Simulation summary

Within r2SCAN+rVV10, α-quartz SiO2(0001) with 9.7 F per nm², after replacing 2.8 O per nm² by 2 F each (1.44 nm² cell) (remark: from a provisional projection) is found to have an average F–Si ICOHP of added F bonded to 1 Si of -9.18 eV and an ICOBI bond index of the F–Si bonds, averaged over added F with Si coordination number 1 of 0.68.